DFT results

Formula, Symmetry, Theory, Band center of the strongest IR absorption [cm^-1], Integrated IR intensity (strongest peak) [km/mol], Total IR intensity [km/mol], Largest ωLO among the polar modes [cm^-1]
brannerite-type V2CdO6, C2/m, r2SCAN, 476, 3720, 12453, 969
double perovskite RuTmSr2O6, -, r2SCAN and HSE06, 538, 2170, 12190, 740
rutile NiF2, -, r2SCAN+U and HSE06, 445, 317, 632, 556
FeMgP2O7, P-1, r2SCAN+U and HSE06, 1101, 1378, 8168, 1249
Al2TeSe2, I41md, r2SCAN+rVV10 and r2SCAN, 294, 820, 1540, 443
NiSnB2O6, R-3, r2SCAN+U and HSE06, 1245, 5350, 8045, 1406
LaSrSbTe, R3m, r2SCAN+rVV10 and r2SCAN, 124, 659, 1029, 169
Pt2Tl2O7, Fd-3m, r2SCAN, 646, 2629, 4762, 679